DFT results

We ran HSE on N on O's site next to Sr on La's site in hexagonal La2O3 [P-3m1] (remark: N_O–Sr_La(+6) may not be converged; the host may rearrange around N_O–Sr_La(+4); N_O–Sr_La(+4) may not be converged) and found that its charge-state transition level (6+/4+) referenced to the VBM is 0.49 eV and its charge-state transition level (6+/4+) under the CBM is 4.81 eV.
We ran HSE on the (210) surface of Mg3ZnTe4 [P-43m] (ending in Te over 2 Mg, from the bulk band edges) and found that its valence band maximum below the vacuum level is 6.3 eV.
When As incorporated on the Te sublattice in IrSbTe [P213, cubic] is calculated with HSE, the charge-state transition level (0/1−) referenced to the VBM is 0.00 eV and the charge-state transition level (0/1−) under the CBM is 1.26 eV.
We ran r²SCAN on Fe2Co13 (120) [P-1, triclinic] (outermost layer Fe2Co13, subsurface Fe2Co13) and found that its surface energy γ is 2.4 J/m^2.